First-principles data

| Crystal | Space group | Theory | Mean distance from Se to its 2 nearest neighbours [Å] |
|---|---|---|---|
| ordered SnSe₀.₅S₁.₅ | C2, no. 5 | r2SCAN meta-GGA | 2.535 |